{"compound": "Ba2UTe4", "space_group": "#55", "method": "r2SCAN+rVV10", "maximum spin moment within an atomic sphere [μ_B]": 2.18, "average spin splitting in the highest 1 eV of occupied states [eV]": 0.012, "mean spin-splitting energy over the first 1 eV of the unoccupied bands [eV]": 0.002, "altermagnetic stabilisation energy, min E_other − min E_AM [meV per magnetic atom]": 1.2}
{"compound": "Sr2NiPdO5", "space_group": "#36", "method": "r2SCAN+U", "maximum spin moment within an atomic sphere [μ_B]": 1.60, "altermagnetic stabilisation energy, min E_other − min E_AM [meV per magnetic atom]": -14}